Computed values

## LaRu3B2 (space group P6/mmm)
r²SCAN results
ρ × λ parallel to the c axis: 8.863 10⁻¹⁶ Ω m²

## BaAgGa (space group P4/nmm)
r²SCAN results
ρ × λ parallel to the c axis: 83.81 10⁻¹⁶ Ω m²

## yttrium indium nitride (Y3InN) (space group Pm-3m), biaxial ε∥ = +2.25%, (001) plane
r²SCAN results
ρ × λ parallel to the c axis: 24.72 10⁻¹⁶ Ω m²
energy relative to the unstrained structure: 13.74 meV atom⁻¹
average in-plane stress (tensile positive): 4.165 GPa

## copper selenide (CuSe2) (space group P63/mmc)
GGA-PBEsol results
ρ × λ parallel to the c axis: 11.02 10⁻¹⁶ Ω m²

## Ca-Y-Au compound CaY2Au3 (space group P4/mmm)
GGA-PBEsol results
ρ × λ parallel to the c axis: 15.68 10⁻¹⁶ Ω m²

## Ta-W-Ti compound Ta2WTi2 (space group I4mm)
r²SCAN results
ρ × λ parallel to the c axis: 10.82 10⁻¹⁶ Ω m²

## Mo-W-Ru compound Mo4WRu (space group P4/mmm), with the lattice vectors of Ta4WRu
GGA-PBEsol results
ρ × λ parallel to the c axis: 16.63 10⁻¹⁶ Ω m²

## scandium ruthenium silver carbide (Sc2RuAgC) (space group P4/mmm)
r²SCAN results
ρ × λ parallel to the c axis: 9.939 10⁻¹⁶ Ω m²

## Sc3S2 (space group R-3m)
r²SCAN results
ρ × λ parallel to the c axis: 20.51 10⁻¹⁶ Ω m²

## Ba-Mg-Au compound Ba2MgAu (space group P3m1)
r²SCAN results
ρ × λ parallel to the c axis: 18.91 10⁻¹⁶ Ω m²

## Mg-Pt-Au compound Mg3PtAu2 (space group P4/mmm)
r²SCAN results
ρ × λ parallel to the c axis: 12.27 10⁻¹⁶ Ω m²

## Ti-Cu-Al compound TiCuAl4 (space group P4/mmm)
r²SCAN results
ρ × λ parallel to the c axis: 17.66 10⁻¹⁶ Ω m²

## lanthanum cadmium copper silicide (La2CdCuSi2) (space group P-6m2)
GGA-PBEsol results
ρ × λ parallel to the c axis: 20.88 10⁻¹⁶ Ω m²
ν (Hill average): 0.289
aggregate compressional wave velocity VP: 4.548 km/s
polycrystalline transverse sound velocity: 2.477 km/s
θD from the mean sound velocity: 291.7 K

## W-Ir-Zn compound W2Ir3Zn (space group P4/mmm)
r²SCAN results
ρ × λ parallel to the c axis: 12.37 10⁻¹⁶ Ω m²

## Ta-Cu-Ga compound Ta4CuGa (space group I422)
r²SCAN results
ρ × λ parallel to the c axis: 12.88 10⁻¹⁶ Ω m²

## CoAuIn3 (space group P3m1), at 9 GPa
GGA-PBEsol results
ρ × λ parallel to the c axis: 30.16 10⁻¹⁶ Ω m²

## SrZn2AgGa (space group I4mm)
GGA-PBEsol results
ρ × λ parallel to the c axis: 14.62 10⁻¹⁶ Ω m²

## Ga3NPSb (space group P3m1)
GGA-PBEsol results
ρ × λ parallel to the c axis: 121.1 10⁻¹⁶ Ω m²
ν (Hill average): 0.329
aggregate compressional wave velocity VP: 4.659 km/s
polycrystalline transverse sound velocity: 2.353 km/s
θD from the mean sound velocity: 291.5 K

## strontium aluminum germanide (Sr2Al3Ge) (space group R-3m)
r²SCAN results
ρ × λ parallel to the c axis: 20.34 10⁻¹⁶ Ω m²

## cadmium antimonide (Cd3Sb2) (space group P-3m1)
r²SCAN results
ρ × λ parallel to the c axis: 37.97 10⁻¹⁶ Ω m²

## lutetium palladium silicide (LuPd2Si2) (space group I4/mmm)
r²SCAN results
ρ × λ parallel to the c axis: 7.446 10⁻¹⁶ Ω m²

## Ge2LaPtSi (space group I4mm), with the lattice vectors of LaNiGe2Si
r²SCAN results
ρ × λ parallel to the c axis: 39.20 10⁻¹⁶ Ω m²

## Hf-Rh-Pt-In compound HfRhPtIn (space group I-4m2)
GGA-PBEsol results
ρ × λ parallel to the c axis: 33.50 10⁻¹⁶ Ω m²
ν (Hill average): 0.345
aggregate compressional wave velocity VP: 4.383 km/s
polycrystalline transverse sound velocity: 2.131 km/s
θD from the mean sound velocity: 278.7 K

## WC-type MoP
GGA-PBEsol results
ρ × λ parallel to the c axis: 8.947 10⁻¹⁶ Ω m²

## Ca-Au-Ga compound CaAu2Ga3 (space group P6/mmm)
r²SCAN results
ρ × λ parallel to the c axis: 12.18 10⁻¹⁶ Ω m²

## Ti-Cu-Zn compound TiCuZn (space group P4mm)
r²SCAN results
ρ × λ parallel to the c axis: 12.21 10⁻¹⁶ Ω m²

## Ti-Hf-Au compound TiHfAu (space group P4/nmm)
r²SCAN results
ρ × λ parallel to the c axis: 21.00 10⁻¹⁶ Ω m²

## yttrium copper boride (YCu3B2) (space group P6/mmm)
r²SCAN results
ρ × λ parallel to the c axis: 7.193 10⁻¹⁶ Ω m²

## lanthanum rhodium platinum boride (LaRh2PtB) (space group P4/mmm)
r²SCAN results
ρ × λ parallel to the c axis: 69.86 10⁻¹⁶ Ω m²

## Nb-Pd-Al compound NbPdAl (space group P63/mmc)
r²SCAN results
ρ × λ parallel to the c axis: 5.371 10⁻¹⁶ Ω m²

## Sn-Ag-In compound SnAgIn (space group P4/nmm)
r²SCAN results
ρ × λ parallel to the c axis: 24.01 10⁻¹⁶ Ω m²

## Y-Al compound Y2Al (space group I4/mcm)
r²SCAN results
ρ × λ parallel to the c axis: 11.81 10⁻¹⁶ Ω m²